We ran rev-vdW-DF2 on N2H4* → NH2NH* + H* on EtCp-precovered Mo(110) (2.3 EtCp/nm²) (surface cell area 1.75 nm²) (remark: not checked against measurements) and found that its ΔE of reaction with adsorbates at infinite separation is -1.28 eV.
We ran PBE0-D3(BJ) on r2SCAN+rVV10 geometries on the reaction Te-O + NH3 → Te-NH2 + H-O of one molecule with one Te-O bond in a-TeO2 (one representative site, d(Te–O) = 1.99 Å, ∠Te–O–Te = 123°, attacked Te bound to 4 O, leaving O to 2 Te) (remark: the same calculation in r2SCAN+rVV10 missed its lab check on reaction energies; a learned potential made the glass; other bonds change too; the attacked bond doesn't fully break) and found that its overall reaction energy from the free gas molecule and guest-free glass to the product (negative if downhill) is 0.63 eV.
We ran optB88-vdW//rev-vdW-DF2 on the elementary step N2H4(ad) → NH2NH(ad) + H(ad) on acac-modified Ir(111) (ligand density 3.1 nm⁻²) (1.61 nm² cell, acac: acetylacetonate) (remark: not checked against measurements; the layer rearranges into a higher form than its reference, and a lower one may exist; the layer rearranges into a lower form than its reference; the layer has a lower arrangement that the search missed; the search may have missed a lower arrangement of the layer) and found that its ΔE of reaction with adsorbates at infinite separation is 0.37 eV.
When the reaction Zn(C2H5)2* + WCl5* → Zn(C2H5)2Cl* + WCl4* on W(110) is calculated with r2SCAN+rVV10//rev-vdW-DF2 (remark: this method puts whole depositions too far uphill; a bond is so stretched that an adsorbate may be little more than its pieces), the ΔE of reaction with adsorbates at infinite separation is 0.99 eV.
When the reaction W-O + HBr → W-Br + H-O of one molecule with one W-O bond in a-WO3 (one site picked for a low-lying product, d(W–O) = 1.76 Å, ∠W–O–W = 126°, attacked W bound to 5 O, leaving O to 2 W) is calculated with r2SCAN on r2SCAN+rVV10 geometries (remark: the same calculation in r2SCAN+rVV10 missed its lab check on reaction energies; a learned potential made the glass; its cells are open ones, with large voids; the search is unsure in glasses with a metal; the molecule splits at another bond first), the overall reaction energy from the free gas molecule and guest-free glass to the product (negative if downhill) is -1.04 eV.
When the etch step *Ni + *I → NiI(g) (the Ni is an adatom, and takes I from the terrace) on (111) surface of nickel carrying 1.2 I per nm² on the terrace (0.83 nm² surface cell) is calculated with r2SCAN+rVV10 (remark: not checked against measurements; the open-shell product is less sure), the ΔE_r for forming the separated products is 3.85 eV, the energy of the desorbed gaseous product relative to its adsorbed state is 3.79 eV and the desorption energy of the gas-phase product from its most stable adsorbed configuration found is 3.90 eV.
We ran rev-vdW-DF2 on the surface reaction CH3CHCHC_ads → CH3CCHC_ads + H_ads on single-crystal Rh(100) (remark: not checked against measurements) and found that its ΔE of reaction with adsorbates at infinite separation is 0.12 eV.
We ran rev-vdW-DF2 on H loss from AlH(CH3)2* to give Al(CH3)2* and H* on the Al-terminated (110) facet of Al3Ta already carrying 5.7 I adatoms per nm² (surface cell area 1.4 nm²) (remark: this method puts whole depositions too far uphill; an adsorbed state may be short-lived) and found that its ΔE of reaction with adsorbates at infinite separation is -0.45 eV.
When H atom transfer from adsorbed CH3NCH2 to the Al-terminated NiAl(100) surface, leaving CH3NCH* is calculated with rev-vdW-DF2 (remark: not checked against measurements), the ΔE of reaction with adsorbates at infinite separation is -0.29 eV.
We ran rev-vdW-DF2 on the elementary step Al(CH3)Cl2* → Al(CH3)Cl* + Cl* on D0₂₃-type ZrAl3(110) with Al termination (remark: this method puts whole depositions too far uphill) and found that its ΔE of reaction with adsorbates at infinite separation is 0.00 eV.
We ran optB88-vdW//rev-vdW-DF2 on the reaction Si2H6* → 2 SiH3* on Ni/Si-terminated NiSi(111) precovered with 1.9 acac per nm² (1.54 nm² cell, acac: acetylacetonate) (remark: not checked against measurements) and found that its ΔE of reaction with adsorbates at infinite separation is -1.11 eV.
When the reaction SiH2* → SiH* + H* (decomposition of an adsorbed fragment; the group's H moves to a surface Si atom that is two bonds from its site) bridging the two atoms of one dimer (Si and Si) on otherwise clean Si0.5Ge0.5(001)-(2×1) strained to the Si lattice constant (−2.0%) (2.36 nm² surface cell) is calculated with RPBE//r2SCAN+rVV10 (remark: not checked against measurements; one random arrangement of the alloy; the path was followed in a higher electronic state), the reaction energy is 0.21 eV.
When the surface reaction Al(CH3)* ⟶ Al* + CH3* over aluminum-terminated Ni2Al3 (10-11) is calculated with optB88-vdW//rev-vdW-DF2 (remark: this method puts whole depositions too far uphill), the ΔE of reaction with adsorbates at infinite separation is -0.22 eV.
We ran RPBE//rev-vdW-DF2 on the dissociation of adsorbed H2O into adsorbed OH and H on Ru(10-15) with 1.8 preadsorbed Cp ligands per nm² (surface cell area 1.69 nm²) (remark: not checked against measurements) and found that its ΔE of reaction with adsorbates at infinite separation is -0.83 eV.
We ran rev-vdW-DF2 on r2SCAN+rVV10 geometries on the reaction Ti-O + HCl → Ti-Cl + H-O of one molecule with one Ti-O bond in a-SrTiO3 (at a single typical bond 2.12 Å long, where the attacked titanium has 5 Ti–O bonds and the leaving oxygen has 2 O–Ti and 2 O–Sr bonds, the reacting one at 97°, 100° and 134° to the others) (remark: the same calculation in r2SCAN+rVV10 missed its lab check on reaction energies; a learned potential made the glass; other bonds change too; the search is unsure in glasses with a metal; the molecule falls apart with no barrier) and found that its overall reaction energy from the free gas molecule and guest-free glass to the product (negative if downhill) is 0.01 eV.
When (CH3)2NNH2* → N(CH3)2* + NH2* on Pt(111) is calculated with r2SCAN+rVV10//rev-vdW-DF2 (remark: not checked against measurements), the ΔE of reaction with adsorbates at infinite separation is -0.56 eV.
We ran ωB97M-V//r2SCAN+rVV10 on the reaction O-H* + O-B(OH)2* → (O)2B(OH)* + H2O (condensation; following O-H* + BCl3 → O-BCl2* + HCl and then O-BCl2* + H2O → O-BCl(OH)* + HCl and then O-BCl(OH)* + H2O → O-B(OH)2* + HCl; the grafted B is bonded to one O of the surface) on amorphous SiO2 with 4.1 OH per nm² (1.45 nm² cell) (remark: not checked against measurements; one patch of a glass that a learned potential made) and found that its ΔE to the non-interacting products (reaction energy) is 0.29 eV, its reaction energy to the separated products at the best site found is 0.14 eV, its energy change of reaction up to the adsorbed products is -0.13 eV and its energy needed to release the adsorbed product into the gas phase is 0.43 eV.
We ran optB88-vdW//rev-vdW-DF2 on the reaction H2* → 2 H* on Si-terminated IrSi(011) (axes b < a < c) precovered with 12.7 H per nm² (surface cell area 1.57 nm²) (remark: not checked against measurements) and found that its ΔE of reaction with adsorbates at infinite separation is -0.29 eV.
When the reaction HfCp(NH)* + H* → Hf(NH)* + CpH* on Hf/N-terminated HfN(100) is calculated with rev-vdW-DF2 (remark: this method puts whole depositions too far uphill), the ΔE of reaction with adsorbates at infinite separation is 1.63 eV.
When the reaction TiCpCl3* + Si* → TiCpCl2* + SiCl* on Si/Ti-terminated Ti5Si3(0001) is calculated with rev-vdW-DF2 (remark: this method puts whole depositions too far uphill; the program warned about an electronic state; an adsorbate's ring lies on the surface, and has nearly left its metal), the ΔE of reaction with adsorbates at infinite separation is -1.16 eV.
We ran PBE0-D3(BJ) on r2SCAN+rVV10 geometries on the reaction As-As + H2 → As-H + H-As of one molecule with one As-As bond in a-As2Se3 (at one 2.54 Å bond picked for a low product, with the attacked As bonded to 2 Se and 1 As, and the leaving As to 2 Se and 1 As at angles of 84° and 114° to the bond) (remark: the same calculation in r2SCAN+rVV10 missed its lab check on reaction energies; a learned potential made the glass) and found that its overall reaction energy from the free gas molecule and guest-free glass to the product (negative if downhill) is 0.12 eV.
We ran optB88-vdW//rev-vdW-DF2 on the splitting of surface-bound SiICH3 into surface-bound SiCH3 and one iodine adatom on the molybdenum/silicon-terminated (110) face of tetragonal MoSi2 (remark: not checked against measurements) and found that its ΔE of reaction with adsorbates at infinite separation is -0.47 eV.
When the reaction Si-O + CH3OH → Si-OCH3 + H-O of one molecule with one Si-O bond in phosphosilicate glass (P/Si molar ratio 0.125, simulated as Si32P4O74) (one representative site, d(Si–O) = 1.62 Å, ∠Si–O–Si = 131°, attacked Si bound to 4 O, leaving O to 2 Si) is calculated with r2SCAN+rVV10 (remark: this method missed its lab check on reaction energies; the glass is a bond-switching model), the overall reaction energy from the free gas molecule and guest-free glass to the product (negative if downhill) is 0.51 eV.
When the etch step O3(g) → O (on 1 C) + O2 (on 1 C) (O3 breaking its O-O bond) on bare diamond(100), with symmetric dimers (2×1) (1.01 nm² surface cell) is calculated with rev-vdW-DF2//r2SCAN+rVV10 (remark: not checked against measurements; its electronic state is in doubt; r2SCAN+rVV10's magnetism here may be an artefact), the E(product) − E(separated reactants) is -4.31 eV.